Simulation summary

Task: estimate the r2SCAN meta-GGA result for the IrRu7O16 (100) surface (space group Immm).
Answer: vacuum work function 5.7 eV

Task: estimate the r2SCAN meta-GGA result for Ni6FeMn3 (space group Pm).
Answer: maximum local magnetic moment 3.59 Bohr magnetons, saturation magnetic polarisation Js 1.81 T, spin polarization ratio at the Fermi energy (absolute value) 27 % and FM stabilisation energy against the most favourable competing order 16 meV per magnetic atom

Q: What does r2SCAN meta-GGA give for GaAl3 (space group P63/mmc)?
A: The crystallographic density Dx is 3.86 g cm⁻³, the energy above the convex hull of competing phases is 48 meV/atom, the energy of cohesion is 3.36 eV per atom and the Fermi-level density of states is 0.35 per eV per atom.

Task: estimate the r2SCAN meta-GGA result for MoHfKCsN4 (space group P213).
Answer: crystallographic density Dx 5.18 g cm⁻³, energy above the convex hull of competing phases 25 meV/atom and energy of cohesion 5.03 eV per atom

Q: What does phonons alone in r²SCAN, at 300 K give for ZrScN2 (space group P4/mmm) (spin-orbit: if heavy)?
A: The r2SCAN electron-phonon resistivity at 300 K, SOC-corrected where applicable is 10.69 μΩ cm and the electronic mean free path ℓ at T = 300 K from r²SCAN, with any spin–orbit coupling correction included is 10.7 nm.

Task: estimate the r2SCAN meta-GGA result for WRuB4 (space group Pmma).
Answer: ΔHf -0.4 eV per atom

Task: estimate the r2SCAN meta-GGA result for the ordered Ta0.5Nb0.5N (10-10) surface (space group P-6m2).
Answer: surface energy σ 2.7 J m⁻²

Q: What does r²SCAN+rVV10, quasi-harmonic to first order give for downeyite (selenium dioxide)?
A: The average linear CTE at 300 K (r2SCAN) is 26.8 ppm/K, the average Grüneisen parameter at 300 K (r2SCAN) is 1.00 and the r2SCAN thermal pressure coefficient at 300 K is 2.15 MPa/K.